[PBEsol] CaSrS₂O₈ (R3̄): Debye characteristic temperature from elastic data = 391.9 K
[PBEsol] BiLi₂RbBr₆ (R3̄): Debye characteristic temperature from elastic data = 133.0 K